| formula | space group | method | calculated band gap [eV] | experiment |
|---|---|---|---|---|
| Sr₂ThLi₂S₅ | C2/m | HSE06 | 2.5 | - |
| BaTiO₃ | P2₁/m | HSE06 | 5.6 | BaTiO3 (P4mm): band gap = 3.3 eV (n-type) |
| MgSnPAs | R3m | HSE06 | 0.4 | - |
| TaMo5 | P2/m | PBEsol | 0.0 | - |